r²SCAN run on Hf4GaPN2 [P-6m2] finished: electron occupation of the 5d subshell per hafnium atom = 2.8, occupied Hf 5d band center relative to the Fermi level = -3.55 eV, electron occupation of the 4s subshell per gallium atom = 1.2, occupied Ga 4s band center relative to the Fermi level = -6.60 eV, electron occupation of the 4p subshell per gallium atom = 2.2, occupied Ga 4p band center relative to the Fermi level = -2.81 eV
r²SCAN+U run on PrCrTeO6 [P-31c, No. 163] finished: electron occupation of the 5d subshell per praseodymium atom = 1.0, occupied Pr 5d band centre relative to the VBM = -3.70 eV, electron occupation of the 3d subshell per chromium atom = 4.1, occupied Cr 3d band centre relative to the VBM = -1.89 eV, electron occupation of the 5s subshell per tellurium atom = 0.7, occupied Te 5s band centre relative to the VBM = -9.83 eV
r²SCAN+rVV10 run on GeAsP [P1, No. 1] finished: electron occupation of the 4s subshell per germanium atom = 1.5, occupied Ge 4s band centre relative to the VBM = -8.26 eV, electron occupation of the 4p subshell per germanium atom = 2.5, occupied Ge 4p band centre relative to the VBM = -3.82 eV, electron occupation of the 4s subshell per arsenic atom = 1.7, occupied As 4s band centre relative to the VBM = -10.76 eV
r²SCAN+U run on KCrMo2O8 [P-3m1, No. 164] finished: electron occupation of the 2p subshell per oxygen atom = 4.8, occupied O 2p band centre relative to the VBM = -2.87 eV
r²SCAN run on Au6In [R-3, No. 148] finished: electron occupation of the 5d subshell per gold atom = 9.7, occupied Au 5d band center relative to the Fermi level = -4.42 eV, electron occupation of the 5s subshell per indium atom = 1.2, occupied In 5s band center relative to the Fermi level = -6.20 eV, electron occupation of the 5p subshell per indium atom = 2.4, occupied In 5p band center relative to the Fermi level = -4.36 eV
r²SCAN+U+rVV10 run on Tl2AgCuCl6 [I4/mmm, No. 139] finished: electron occupation of the 6s subshell per thallium atom = 2.0, occupied Tl 6s band center relative to the Fermi level = -3.41 eV, electron occupation of the 6p subshell per thallium atom = 0.7, electron occupation of the 4d subshell per silver atom = 9.5, occupied Ag 4d band center relative to the Fermi level = -3.61 eV, electron occupation of the 3d subshell per copper atom = 9.4
r²SCAN run on Mg5Pd [Pmma, No. 51] finished: electron occupation of the 4d subshell per palladium atom = 9.7, occupied Pd 4d band center relative to the Fermi level = -3.29 eV
r²SCAN run on NiPt3Si4 [P21/m] finished: electron occupation of the 3d subshell per nickel atom = 8.9, occupied Ni 3d band center relative to the Fermi level = -2.87 eV, electron occupation of the 5d subshell per platinum atom = 8.9, occupied Pt 5d band center relative to the Fermi level = -5.15 eV, electron occupation of the 3p subshell per silicon atom = 2.8, occupied Si 3p band center relative to the Fermi level = -5.12 eV
r²SCAN run on V2WRh9 [P4/mmm] finished: electron occupation of the 3d subshell per vanadium atom = 3.7, occupied V 3d band center relative to the Fermi level = -2.51 eV, electron occupation of the 5d subshell per tungsten atom = 4.7, occupied W 5d band center relative to the Fermi level = -3.80 eV, electron occupation of the 4d subshell per rhodium atom = 8.2, occupied Rh 4d band center relative to the Fermi level = -3.32 eV
r²SCAN run on NiTa4S8 [P6_3/mmc, No. 194] finished: electron occupation of the 3d subshell per nickel atom = 8.5, occupied Ni 3d band center relative to the Fermi level = -2.92 eV, electron occupation of the 5d subshell per tantalum atom = 3.9, electron occupation of the 3p subshell per sulfur atom = 4.5, occupied S 3p band center relative to the Fermi level = -3.94 eV
r²SCAN+U+rVV10 run on LiTi2I6 [P-1, No. 2] finished: electron occupation of the 3d subshell per titanium atom = 2.6, occupied Ti 3d band centre relative to the VBM = -1.78 eV, electron occupation of the 5p subshell per iodine atom = 5.4, occupied I 5p band centre relative to the VBM = -2.80 eV
r²SCAN run on Ti3Zn4 [P6_3/m, No. 176] finished: electron occupation of the 3d subshell per titanium atom = 3.2, occupied Ti 3d band center relative to the Fermi level = -1.35 eV, electron occupation of the 3d subshell per zinc atom = 9.9, occupied Zn 3d band center relative to the Fermi level = -7.37 eV